Simulation summary

compound; symmetry; theory; result
Tl3TeCl; C2/m; r2SCAN+rVV10 shifted to the HSE06 gap; "refractive index at 589 nm at 39° to the c axis 3.78; index of refraction for b-polarized light (589 nm) 4.15; index of refraction at 589 nm along a principal axis tilted 14° from a 5.03"
Rb3YU2Te6; C2/m; r2SCAN+rVV10 shifted to the HSE06 gap; "index of refraction for b-polarized light (589 nm) 2.19; n (E ∥ a, λ = 589 nm) 2.19; n(589 nm, E ⊥ ab) 2.32"
Cs3Sr2UTe6; C2/m; r2SCAN+rVV10 shifted to the HSE06 gap; "index of refraction at 589 nm along a principal axis tilted 29° from a 2.26; refractive index at 589 nm at 25° to the c axis 2.42; principal refractive index at 589 nm (34° from b) 2.55"
C13H9Cu2IN4; P2_1/m; r2SCAN+rVV10 shifted to the HSE06 gap; "refractive index at 589 nm at 31° to the c axis 1.86; index of refraction at 589 nm along a principal axis tilted 31° from a 2.28; index of refraction for b-polarized light (589 nm) 2.51"
ZnAlON; Pca2_1; r2SCAN shifted to the HSE06 gap; "n (E ∥ a, λ = 589 nm) 1.99; index of refraction for b-polarized light (589 nm) 2.00; refractive index at 589 nm for light polarized along c 2.01"
CaAlNpO6; P-31c; r2SCAN shifted to the HSE06 gap; "index of refraction at 589 nm for light polarized perpendicular to the c-axis 2.22; refractive index at 589 nm for light polarized along c 2.03"
C8H10N4O4S; P-1; r2SCAN+rVV10 shifted to the HSE06 gap; "principal refractive index at 589 nm (20° from b) 1.65; index of refraction at 589 nm along a principal axis tilted 32° from a 2.00; refractive index at 589 nm at 20° to the c axis 2.17"
C25H28N2O12S2; P1; r2SCAN+rVV10 shifted to the HSE06 gap; "index of refraction at 589 nm along a principal axis tilted 26° from a 1.54; principal refractive index at 589 nm (41° from b) 1.80; refractive index at 589 nm at 47° to the c axis 2.09"
CoFe3(PO4)4; Pm; r2SCAN+U shifted to the HSE06 gap; "index of refraction for b-polarized light (589 nm) 1.88; index of refraction at 589 nm along a principal axis tilted 29° from a 1.92; refractive index at 589 nm at 30° to the c axis 2.06"
Fr2KAs; P63/mmc; r2SCAN+rVV10 shifted to the HSE06 gap; "index of refraction at 589 nm for light polarized perpendicular to the c-axis 0.97; refractive index at 589 nm for light polarized along c 1.56"
C2H12Cl6N6Sn; C2/c; r2SCAN+rVV10 shifted to the HSE06 gap; "n(589 nm, E ⊥ ab) 1.63; index of refraction for b-polarized light (589 nm) 1.74; n (E ∥ a, λ = 589 nm) 1.74"
RbAc(SO4)2; P-1; r2SCAN shifted to the HSE06 gap; "principal refractive index at 589 nm (18° from b) 1.65; index of refraction at 589 nm along a principal axis tilted 15° from a 1.67; refractive index at 589 nm at 28° to the c axis 1.67"
Gd2H2IBr3; P3m1; r2SCAN+rVV10 shifted to the HSE06 gap; "index of refraction at 589 nm for light polarized perpendicular to the c-axis 2.17; refractive index at 589 nm for light polarized along c 2.10"
BaCu2HfS4; I222; r2SCAN shifted to the HSE06 gap; "n (E ∥ a, λ = 589 nm) 2.59; index of refraction for b-polarized light (589 nm) 2.57; refractive index at 589 nm for light polarized along c 2.65"
K2MgZrMo4O16; C2/m; r2SCAN shifted to the HSE06 gap; "index of refraction for b-polarized light (589 nm) 1.87; refractive index at 589 nm for light polarized along c 1.88; index of refraction for 589 nm light polarized perpendicular to the bc-plane 1.92"
Y6CoBr10; P-1; r2SCAN+rVV10 shifted to the HSE06 gap; "principal refractive index at 589 nm (41° from b) 1.99; refractive index at 589 nm at 33° to the c axis 2.25; principal refractive index at 589 nm (53° from b) 2.32"
K4Y3ScS8; R-3m; r2SCAN+rVV10 shifted to the HSE06 gap; "index of refraction at 589 nm for light polarized perpendicular to the c-axis 2.33; refractive index at 589 nm for light polarized along c 2.19"
AgRuO4F; C2/m; r2SCAN shifted to the HSE06 gap; "n (λ = 589 nm, E nearly ⊥ bc) 2.26; refractive index at 589 nm at 8° to the c axis 2.89; index of refraction for b-polarized light (589 nm) 3.51"
Zn4MnSe4S; Imm2; r2SCAN shifted to the HSE06 gap; "n (E ∥ a, λ = 589 nm) 2.58; index of refraction for b-polarized light (589 nm) 2.55; refractive index at 589 nm for light polarized along c 2.57"
Y3SeBr4Cl3; P3m1; r2SCAN+rVV10 shifted to the HSE06 gap; "index of refraction at 589 nm for light polarized perpendicular to the c-axis 1.98; refractive index at 589 nm for light polarized along c 1.91"
K2Zn(SO4)2; P2_1/c; r2SCAN shifted to the HSE06 gap; "index of refraction for b-polarized light (589 nm) 1.56; refractive index at 589 nm for light polarized nearly perpendicular to the ab plane 1.57; index of refraction at 589 nm along a principal axis tilted 3° from a 1.57"
AgCuCdSiTe4; I-4; r2SCAN+rVV10 shifted to the HSE06 gap; "index of refraction at 589 nm for light polarized perpendicular to the c-axis 3.63; refractive index at 589 nm for light polarized along c 3.77"
Li6USe6; R-3m; r2SCAN+rVV10 shifted to the HSE06 gap; "index of refraction at 589 nm for light polarized perpendicular to the c-axis 2.74; refractive index at 589 nm for light polarized along c 2.66"
CaScAsO; Pmma; r2SCAN shifted to the HSE06 gap; "n (E ∥ a, λ = 589 nm) 3.31; index of refraction for b-polarized light (589 nm) 2.38; refractive index at 589 nm for light polarized along c 2.87"